rhombohedral Sn3IrF3 in R-3c; r2SCAN+rVV10; ¹¹⁹Sn quadrupole splitting 5.67 mm/s
CoSn6IrF6 in R-3; r2SCAN+rVV10; ¹¹⁹Sn quadrupole splitting 5.60 mm/s